Within GGA-PBE, RuFe (Pm-3m) is found to have an average DOS within approximately ±0.2 eV of the Fermi level of 1.423 states/eV per atom, a Fermi-surface average of v_F of 3.600 10⁵ m/s, a spin polarization near the Fermi level of -11.17 %, a largest local magnetic moment (spin contribution) of 2.492 μB and an E − E(Cmmm) of -80.45 meV atom⁻¹.
Within PBE+SOC, an ultrathin sheet of HfSSe is found to have an EA of 5.00 eV.
Li2H6SeSO10 (P1) (biaxially strained by +0.8% in the (010) plane) was studied in r²SCAN+D3(BJ)-ATM (remark: doubtful: this method may have relaxed the cell to another structure than the given one), where its CBM effective mass equals 0.83 mₑ.
rock-salt ScSb (uniaxially strained by +2% along [001]) was studied in revPBE (remark: without LO-TO splitting), where its top zone-centre optical mode equals 204 cm⁻¹.